DFT results

CuNiRu2 [P4/mmm] by r²SCAN => a 2.561 Å, c-axis lattice parameter 7.543 Å
La4Sb3Bi [I4/mmm], Te substituting for Sb (site 2 of 2), 1 in 12 by r²SCAN => a 6.584 Å, c-axis lattice parameter 13.17 Å, average of the 6 shortest interatomic distances from the doping site 3.341 Å, per-atom volume change ΔV/V_0 -0.164 %
AuFeSb4 [P21/c] by r²SCAN => a 6.452 Å, b lattice parameter 6.457 Å, c-axis lattice parameter 6.536 Å
HgO3Zn2 [Fdd2], Ga-for-Zn substitution (Ga_Zn) (site 1 of 3), 1 in every 8 substituted by r²SCAN => a 6.734 Å, b lattice parameter 20.32 Å, c-axis lattice parameter 9.450 Å, average of the 4 shortest interatomic distances from the doping site 1.882 Å, per-atom volume change ΔV/V_0 0.227 %
ClInK6Te4 [P63mc], Bi-for-Te substitution (Bi_Te) (4-fold site), 1 in every 16 substituted by r²SCAN => a 11.40 Å, c-axis lattice parameter 8.106 Å, avg. dopant–NN distance 2.863 Å, per-atom volume change ΔV/V_0 0.655 %
Pt8Sb [C2/m] by PBEsol => a 9.270 Å, b lattice parameter 8.389 Å, c-axis lattice parameter 3.979 Å, theoretical density 19.98 g/cc, average nearest-neighbor distance 2.789 Å, average distance between Sb and its 12 nearest neighbours 2.804 Å
As2GeTe4 [R-3m], Ru-for-Ge substitution (Ru_Ge), 1 in every 4 substituted by r2SCAN+rVV10 => a 4.079 Å, c-axis lattice parameter 39.91 Å, average of the 6 shortest interatomic distances from the doping site 2.680 Å, per-atom volume change ΔV/V_0 -1.357 %
Se2Ta [Cmcm] by r2SCAN+D3(BJ) => a 3.449 Å, b lattice parameter 5.978 Å, c-axis lattice parameter 12.97 Å, theoretical density 8.421 g/cc, average nearest-neighbor distance 2.593 Å, average distance between Ta and its 6 nearest neighbours 2.593 Å [expt.: Se2Ta (α): density = 8.6 g/cm³]
Hf3InTi2, (010) slab, ~13 Å slab cut parallel to the {110} planes of the tetragonal parent structure by PBEsol => a 4.193 Å, b lattice parameter 4.283 Å, average nearest-neighbor distance 2.945 Å, z_max − z_min of the atomic positions 10.89 Å
CrN4Ti2Zr [P4/mmm] by r²SCAN => a 4.335 Å, c-axis lattice parameter 4.338 Å
CaPd2PAs [I4mm], Si substituting for As, 1 in 9 by r²SCAN => a 4.215 Å, c-axis lattice parameter 9.957 Å, average of the 5 shortest interatomic distances from the doping site 2.383 Å, per-atom volume change ΔV/V_0 -0.452 %
Co10NiCu [P3m1], Ru substituting for Co (site 2 of 10), 10% Ru by PBEsol => a 2.496 Å, c-axis lattice parameter 23.98 Å, average of the 12 shortest interatomic distances from the doping site 2.512 Å, per-atom volume change ΔV/V_0 3.189 %
Br4Cl2PdRb2 [I4/mmm] by HSE06 => a 7.388 Å, c-axis lattice parameter 10.53 Å, theoretical density 3.860 g/cc, average nearest-neighbor distance 2.694 Å, minimum interatomic distance 2.319 Å
MgCd3Te4 [Pmm2], I substituting for Te (next to 4 Cd), 12.5% I by r²SCAN => a 4.705 Å, b lattice parameter 9.310 Å, c-axis lattice parameter 6.603 Å, average of the 4 shortest interatomic distances from the doping site 3.077 Å, per-atom volume change ΔV/V_0 3.669 %
PtCuAl6 [P4/mmm], In substituting for Al (site 1 of 3), 1 in 24 by r²SCAN => a 3.976 Å, c-axis lattice parameter 7.689 Å, average of the 12 shortest interatomic distances from the doping site 2.923 Å, per-atom volume change ΔV/V_0 1.934 %
fcc Cu by r²SCAN => a 3.576 Å [expt.: a = 3.61 Å (fcc, 298 K)]
MnSe4SnZn [Imma] by r²SCAN => a 7.661 Å, b lattice parameter 7.824 Å, c-axis lattice parameter 11.10 Å
PtSe4Zr [C2/m], I-for-Se substitution (I_Se) (next to 3 Pt), 1 in every 24 substituted by r2SCAN+D3(BJ) => a 13.86 Å, b lattice parameter 3.756 Å, c-axis lattice parameter 12.51 Å, average of the 3 shortest interatomic distances from the doping site 2.816 Å, per-atom volume change ΔV/V_0 0.366 %
GeSnTe3, two-dimensional crystal by r²SCAN => a 7.183 Å, z_max − z_min of the atomic positions 3.982 Å
Al12GaHf8Zn11 [Fmmm] by r²SCAN => a 8.058 Å, b lattice parameter 16.01 Å, c-axis lattice parameter 16.11 Å
La2O7Zr2 [Fd-3m], P-for-O substitution (P_O) (next to 4 La), 1 in every 28 substituted by r²SCAN => a 10.98 Å, average of the 4 shortest interatomic distances from the doping site 2.670 Å, per-atom volume change ΔV/V_0 4.697 %
pyrite-type MgSe2, I-for-Se substitution (I_Se), 1 in every 16 substituted by r²SCAN => a 6.523 Å, average of the 4 shortest interatomic distances from the doping site 2.865 Å, per-atom volume change ΔV/V_0 2.763 %
AuRu2Y3 [P4/mmm] by r²SCAN => a 3.427 Å, c-axis lattice parameter 10.58 Å
BiMnNa [P4/nmm], Ge-for-Bi substitution (Ge_Bi), 1 in every 8 substituted by PBEsol => a 4.330 Å, c-axis lattice parameter 7.588 Å, average of the 4 shortest interatomic distances from the doping site 2.515 Å, per-atom volume change ΔV/V_0 -3.123 %